Calculated properties

When an O atom (bonded to 1 In and 3 Zn; 2.78 Å from the defect) at an O vacancy (charge 0; the missing O was bonded to 2 In and 1 Zn; nearest metals In at 2.0 Å, In at 2.1 Å, Zn at 2.6 Å, Zn at 2.8 Å and Zn at 3.4 Å) in indium zinc oxide (amorphous, 1 In per 3 Zn) is calculated with DFT (r2SCAN) (remark: such values missed their lab check; a learned potential made the glass; it may ionize in a larger cell), the oxygen-17 quadrupolar coupling C_Q is -2.46 MHz and the EFG asymmetry parameter η is 0.87.
When an O atom (bonded to 1 In, 1 Ga and 2 Zn at 1.95 to 2.10 Å) in In-Ga-Zn oxide (amorphous, 2:1:2 metal atomic ratio) (defect-free, quenched sample 7) is calculated with r2SCAN with semicore states (remark: such values missed their lab check; a learned potential made the glass), the oxygen-17 quadrupolar coupling C_Q is 2.38 MHz.